DFT (LDA) predicts that Cd3Zn2S5 (I-4m2) has an energy of formation of -0.76 eV per atom.
r2SCANh gives MgHgGe2As4 (I-4) (+1.2% [001] uniaxial strain) a calculated smallest direct gap of 0.806 eV, an energy relative to the unstrained cell of 0.558 meV/atom and a uniaxial stress, positive in tension of 0.611 GPa.